DFT results

AlNi8 (I4/mmm, no. 139) was studied in HSE06, where its theoretical band gap equals 0.00 eV. InAlB2P4 (P3m1) was studied in HSE06, where its theoretical band gap equals 0.46 eV. La2Ni2O7 (Fd-3m) was studied in r2SCAN, where its theoretical band gap equals 0.46 eV. ordered AgAl0.25Ga0.75Te2 (C2, no. 5) was studied in PBEsol, where its theoretical band gap equals 0.42 eV. PtRh2Mg6 (P-3m1, no. 164) was studied in MS0, where its theoretical band gap equals 0.00 eV. Within TASK, Cd2Pb3S5 (I4/mmm, no. 139) (+1.5% equibiaxial strain in (100), other strain components zero) is found to have a theoretical band gap of 1.46 eV. Zn2TlKP2 (P-3m1, no. 164) was studied in r2SCAN, where its theoretical band gap equals 0.72 eV. hexagonal Pd2Si (-3% (11-20) biaxial strain) was studied in AM05, where its theoretical band gap equals 0.00 eV. Experiment gives unstrained Pd2Si (P-62m) a band gap of 0 eV (a metal, no gap). Within DD-PBE0, NiAs-type BaO (-3% (10-10) biaxial strain) is found to have a theoretical band gap of 4.17 eV. As measured, unstrained BaO (rocksalt, Fm-3m) has a band gap of 4.0 eV. Within HISS, SnAlZr6C2 (Fm-3m, no. 225) (cell parameters taken from Ti6AlSnC2) is found to have a theoretical band gap of 0.00 eV. CdSnO2 (Imma) was studied in HSE06+D3, where its theoretical band gap equals 1.30 eV. Within r2SCAN, Fe2K6O5 (Cm, no. 8) (+1.6% [001] uniaxial strain, lateral dimensions fixed) is found to have a theoretical band gap of 1.94 eV.